Computed values

According to HSE06@PBE, monoclinic HfO₂(001) surface (5.2 Å thin film) has an ionization potential of 8.35 eV.